tetragonal SnMg2SiP4 (I-4, no. 82)
functional: HSE06 hybrid DFT
theoretical band gap: 2.33 eV

AuZn5 (P-62m)
functional: HSE06 hybrid DFT
theoretical band gap: 0.00 eV

geikielite (magnesium titanium trioxide), (11-20) biaxial strain, ε = +2%
functional: HISS
theoretical band gap: 5.94 eV
experiment: unstrained MgTiO3 (geikielite, R-3): band gap = 3.7 eV

hexagonal Ba2Zn2SiAl (P-6m2, no. 187), same cell size and shape as Ba2Zn2SiSn
functional: r2SCAN+SOC
theoretical band gap: 0.00 eV

rhombohedral AlCrBi2O6 (R3, no. 146), same cell size and shape as Bi2CrGaO6
functional: B3PW91
theoretical band gap: 3.95 eV

rhombohedral LuLaMgSiO6 (R3, no. 146)
functional: LMBJ
theoretical band gap: 4.98 eV

La2CN2O2 (P-3m1)
functional: HSE06 hybrid DFT
theoretical band gap: 5.12 eV

Ga2Al2P3Sb (R3m), +6.75% shear strain between [0001] and [1-100]
functional: HSE06 hybrid DFT
theoretical band gap: 0.82 eV